DFT results

Formula & Functional & Active dopant at the surface [10¹⁹ cm⁻³] \\
\hline
P-doped Ge (30 nm, 4×10²⁰ cm⁻³) on Ga-doped Ge (1×10¹⁷ cm⁻³) annealed for 10 s at 800 °C & VASP (LDA) & 7.38 \\